First-principles data

MgCu2GeTe4 (I-42m), Pd substituting for Cu, 1 in 8 by r2SCAN meta-GGA => ΔE_sub 0.31 eV
NbS2Se2Sn (P-3m1, #164), Al at the Sn position, substituted fraction x = 1/4 by HSE06+D3(BJ) => ΔE_sub -1.63 eV
AlTe2Zr6 (P31m, #157), Se at the Te position, substituted fraction x = 1/6 by DFT-LDA (remark: doubtful: it includes the strain energy of another functional's geometry) => ΔE_sub -0.56 eV
Al5NAs3Sb (P1), Si substituting for Sb, 1 in 4 by MACE-MPA-0 (machine-learned potential) => ΔE_sub 0.60 eV
CsCl-type AlRu, Bi at the Al position, substituted fraction x = 1/16 by r2SCAN meta-GGA => ΔE_sub 2.97 eV
Ca2Pt7GaP3 (F222), S substituting for P (4-fold site), 1 in 12 by r²SCAN+SOC (remark: doubtful: it includes the strain energy of another functional's geometry) => ΔE_sub 0.26 eV
B2Fe3 (P4/mbm, #127), Ni at the Fe position (4-fold site), substituted fraction x = 1/24 by PET-OMat-S (machine-learned potential) => ΔE_sub -0.04 eV
eulytine (Bi4O12Si3), Zr at the Bi position, substituted fraction x = 1/8 by optPBE-vdW (remark: doubtful: it includes the strain energy of another functional's geometry) => ΔE_sub -3.24 eV
zinc-blende InAs (F-43m), Hg substituting for In, 1 in 16 by r²SCAN+D3(BJ) (remark: doubtful) => ΔE_sub 1.49 eV
CoCu2Ru (P4/mmm, #123), Pt at the Co position, substituted fraction x = 1/9 by r2SCAN meta-GGA (remark: doubtful) => ΔE_sub -0.61 eV
Au4CaMgY2 (R-3m, #166), Ti at the Ca position, substituted fraction x = 1/4 by HSE06 hybrid DFT (remark: doubtful: it includes the strain energy of another functional's geometry) => ΔE_sub 0.89 eV
OPb3Zr5 (P63/mcm, #193), Cl at the O position, substituted fraction x = 1/4 by SevenNet-l3i5 (machine-learned potential) => ΔE_sub 2.53 eV
CuO7Si2Sr2 (P-421m, #113), Li at the Cu position, substituted fraction x = 1/4 by AM05 (remark: doubtful: it includes the strain energy of another functional's geometry) => ΔE_sub -2.49 eV
Sr2RuZnO6 (C2/m), K substituting for Sr, 1 in 8 by BEEF-vdW (remark: doubtful: it includes the strain energy of another functional's geometry) => ΔE_sub 3.90 eV
CMg2Rh6 (Fm-3m, #225), B at the C position, substituted fraction x = 1/4 by r2SCAN meta-GGA => ΔE_sub -0.75 eV
scheelite-type O4VY, Ag at the Y position, substituted fraction x = 1/4 by r2SCAN meta-GGA => ΔE_sub 12.19 eV
MoN (P31c, #159), Zr at the Mo position (site 1 of 2), substituted fraction x = 1/16 by r2SCAN meta-GGA => ΔE_sub -1.87 eV
L21 AlCu2Ti, Ag at the Al position, substituted fraction x = 1/8 by r²SCAN+SOC (remark: doubtful: it includes the strain energy of another functional's geometry) => ΔE_sub 1.12 eV
In2LaMg6 (P4/mmm, #123), Cd at the In position, substituted fraction x = 1/8 by r2SCAN meta-GGA => ΔE_sub 0.31 eV
S5Sc5Si (C2/m, #12), Hf at the Sc position (site 1 of 3), substituted fraction x = 1/20 by r2SCAN meta-GGA => ΔE_sub 0.79 eV
Ba2CuO7Si2 (P-421m, #113), Bi at the Si position, substituted fraction x = 1/8 by DFT (PBEsol) => ΔE_sub 7.56 eV
Rb2AgCoCl6 (Fm-3m), O substituting for Cl, 1 in 24 by r2SCAN meta-GGA (remark: doubtful: the run may have ended in a false, metastable or unconverged electronic or spin state) => ΔE_sub 0.77 eV
Ge5SiSn4 (Cm, #8), Sb at the Sn position (site 2 of 4), substituted fraction x = 1/12 by r2SCAN meta-GGA => ΔE_sub 0.63 eV
Mg2Mo3O8 (P63mc), Ag substituting for Mo, 1 in 6 by WC (remark: doubtful: it includes the strain energy of another functional's geometry) => ΔE_sub 5.31 eV